{"formula": "Zn_Al at the (101)[010] symmetric tilt grain boundary in θ-CuAl2", "case": "solute on the most highly compressed Al site, 0.92 nm² of boundary per solute atom", "xc": "r2SCAN", "remark": "not checked against measurements; a lower structure of the clean boundary exists", "segregation energy from a substitutional site in bulk CuAl2 (negative if bound) [eV]": -0.22}